Computed values

formula & symmetry & theory & formation energy per atom [eV per atom] & experimental value \\
\hline
SiS (silicon monosulfide) & #62 & DFT (r2SCAN) & -0.09 & - \\
Pr2CuFeO6 & #14 & r2SCAN+U & -2.50 & - \\
LuPd2Si & #62 & DFT (r2SCAN) & -0.99 & - \\
Sc4BSe3 & Cmmm & DFT (r2SCAN) & -1.56 & - \\
Sc3ReB7 & #63 & DFT (r2SCAN) & -0.80 & - \\
Ag4Mn3O8 & R32 & DFT (r2SCAN) & -1.29 & - \\
SnGe2O6 & #136 & hybrid DFT (HSE06) & -1.66 & - \\
α-zinc chloride & - & DFT (r2SCAN) & -1.38 & formation enthalpy -415.3 kJ/mol (α, 298 K) \\
CuHgSe2 & I-42d & DFT (r2SCAN) & -0.20 & - \\
ordered Zr0.75Ti0.25O2 & #42 & DFT (r2SCAN) & -3.62 & - \\
Li3Ni5O10 & #2 & r2SCAN+U & -1.25 & - \\
SrMg2N2 & #164 & DFT (r2SCAN) & -0.88 & - \\
Ho2IrCu & P21/m & DFT (r2SCAN) & -0.71 & - \\
CaIrF6 & #148 & DFT (r2SCAN) & -2.65 & - \\
Sc2Ni2In & #127 & DFT (r2SCAN) & -0.53 & - \\
Cr5Si & Cmmm & DFT (r2SCAN) & -0.06 & - \\
NiRu3 & #194 & DFT (r2SCAN) & 0.12 & - \\
Ti6C2N & #12 & DFT (r2SCAN) & -0.95 & - \\
ThCoSn & P-62m & r2SCAN+rVV10 & -0.46 & - \\
WOs3 & #194 & DFT (r2SCAN) & -0.05 & - \\
Zr2RhCu & #11 & DFT (r2SCAN) & -0.53 & - \\
Rh2GeAs & #26 & r2SCAN+rVV10 & -0.61 & - \\
RbCuMnS2 & #67 & DFT (r2SCAN) & -1.04 & - \\
Sr3SbN & P63/mmc & r2SCAN+rVV10 & -1.16 & - \\
Li2AgGa2 & #166 & DFT (r2SCAN) & -0.23 & - \\
Cu5Ge & #155 & DFT (r2SCAN) & 0.01 & - \\
KCaBO3 & #15 & r2SCAN0 & -2.79 & - \\
MgAl2SiN4 & #121 & rev-vdW-DF2 & -1.40 & - \\
Sr5Rh14B10 & #69 & DFT (r2SCAN) & -0.63 & - \\
CuRhSnS4 & #91 & DFT (r2SCAN) & -0.61 & - \\
rutile iron(II) fluoride & - & DFT (r2SCAN) & -2.37 & formation enthalpy -711.3 kJ/mol (298 K) \\
Sr2Rh3Sb & #166 & DFT (r2SCAN) & -0.58 & - \\